Simulation summary

m-HfO2(-111) with surface hydroxyls present as bridging OH (2.3 nm⁻²) and terminal OH (2.3 nm⁻²), reaction Mo(CO)6 → MoC6O6* (in which the surface's O-H bond parts), 1.31 nm² supercell | optB88-vdW//r²SCAN+rVV10 (remark: not checked against measurements) | reaction energy (from the separated reactants to the adsorbed products) -0.94 eV
dried a-SiO2 with strained, exposed Si sites and 1.4 free OH/nm², reaction [C6H5N]H* + Hf(NMe2)4 → [C6H5N]Hf(NMe2)3* + HNMe2 (Hf(NMe2)4 = tetrakis(dimethylamido)hafnium) at a full inhibitor layer of aniline (bound by aniline → C6H6N* + H*; 1.4 per nm²), 1.45 nm² supercell | r²SCAN+rVV10 (remark: not checked against measurements; one patch of a glass that a learned potential made; the slab has a lower form) | reaction energy (from the separated reactants to the adsorbed products) -1.44 eV | reaction energy (from the separated reactants to the separated products) -0.59 eV
clean (0001) facet of Ru, reaction HfCl4 → HfCl3* + Cl* at a full inhibitor layer of 1-octanethiol (bound by OctSH → C8H17S* + ½ H2; 5.7 per nm²), less one molecule per cell,, 1.57 nm² supercell | r²SCAN+rVV10 (remark: not checked against measurements; the reference layer relaxed to a lower form) | reaction energy (from the separated reactants to the adsorbed products) -1.34 eV
a-WO3 surface (4.1 OH nm⁻²) representing the native oxide of tungsten, reaction Ru(tmm)(CO)3 → Ru(tmm)(CO)2* + CO (Ru(tmm)(CO)3 = tricarbonyl(trimethylenemethane)ruthenium) at a full inhibitor layer of 3-hexyne (bound by hexyne + H* → C6H11*; 2.7 per nm²), less one molecule per cell,, 1.46 nm² supercell | HSE06-D3(BJ)//r²SCAN+rVV10 (remark: not checked against measurements; one patch of a glass that a learned potential made) | reaction energy (from the separated reactants to the adsorbed products) 0.85 eV | reaction energy (from the separated reactants to the separated products) 0.87 eV
Si0.5Ge0.5(100)-(2×1), with one H on each dimer atom, reaction Ge-H* + SiCl4 → Ge-SiCl3* + HCl, 1.22 nm² cell | r²SCAN+rVV10 (remark: not checked against measurements; one random arrangement of the alloy; other bonds change too) | reaction energy (from the separated reactants to the adsorbed products) 0.14 eV | reaction energy (from the separated reactants to the separated products) 0.31 eV | desorption energy of the gaseous product 0.17 eV
AlN(0001), with NH2 on three in four of the top Al atoms and NH3 on the rest, carrying the product of N-H* + Ru(EtCp)(dmpd) → N-Ru(EtCp)* + Hdmpd, reaction Ru(EtCp)* + H2 → RuH* + EtCpH, 1.00 nm² supercell | optB88-vdW//r²SCAN+rVV10 (remark: not checked against measurements; a structure isn't fully relaxed; the polar slab has an unscreened field; the precursor's own reaction is doubtful) | reaction energy (from the separated reactants to the separated products) 3.14 eV | desorption energy of the gaseous product 2.27 eV
bare TiN(100), reaction [C8H17S]* + MoO2Cl2 → Cl* + [C8H17S]MoO2Cl at a full inhibitor layer of 1-octanethiol (bound by OctSH → C8H17S* + ½ H2; 5.6 per nm²), 1.78 nm² cell | r²SCAN+rVV10 (remark: not checked against measurements) | reaction energy (from the separated reactants to the separated products) 1.78 eV
Si(100) (2×1) reconstructed surface with every dimer atom capped by one Cl, reaction Ru(tmm)(CO)3 → Ru(tmm)(CO)2* + CO (Ru(tmm)(CO)3 = tricarbonyl(trimethylenemethane)ruthenium), 1.18 nm² supercell | HSE06-D3(BJ)//r²SCAN+rVV10 with a ωB97M-V cluster correction (remark: not checked against measurements) | reaction energy (from the separated reactants to the adsorbed products) 0.88 eV | reaction energy (from the separated reactants to the separated products) 1.02 eV | desorption energy of the gaseous product 0.15 eV
ZnO(0001) (wurtzite, hydroxylated, bridging OH 5.6/nm²), reaction Mo(CO)6 → Mo(CO)5* + CO, 1.08 nm² supercell | optB88-vdW//r²SCAN+rVV10 (remark: not checked against measurements; the polar slab has an unscreened field) | reaction energy (from the separated reactants to the adsorbed products) -0.49 eV | reaction energy (from the separated reactants to the separated products) -0.19 eV | desorption energy of the gaseous product 0.30 eV
bare Pt(111), reaction Hf(MeCp)2Me(OMe) → C14H19HfO* + H* (by C-H scission; Hf(MeCp)2Me(OMe) = methoxo(methyl)bis(methylcyclopentadienyl)hafnium), 1.07 nm² cell | r²SCAN+rVV10 (remark: not checked against measurements; its electronic state is in doubt) | reaction energy (from the separated reactants to the adsorbed products) -2.42 eV
wurtzite CoO(0001) with 5.7 bridging OH per nm² (a model of native cobalt oxide), reaction MoO2Cl2 → MoO2Cl2* (between the inhibitors) at a full inhibitor layer of 3-hexyne (bound by hexyne + H* → C6H11*; 2.8 per nm²), less one molecule per cell,, 1.40 nm² supercell | HSE06-D3(BJ)//r²SCAN+rVV10 (remark: not checked against measurements; a surface atom is drawn up, over an unknown barrier; the reference layer relaxed to a lower form) | reaction energy (from the separated reactants to the adsorbed products) -2.18 eV
amorphous Al2O3 with 7.2×10¹⁴ OH/cm², reaction SiH3Cl → SiH3* + Cl* (with one of the surface's OH pulled off it and onto the Si in the product's settled form, so that the unit has no bond to the surface), 1.11 nm² supercell | HSE06-D3(BJ)//r²SCAN+rVV10 (remark: not checked against measurements; a product has no bond to the surface, and might desorb; one patch of a glass that a learned potential made; the slab has a lower form) | reaction energy (from the separated reactants to the adsorbed products, with the surface annealed) -1.11 eV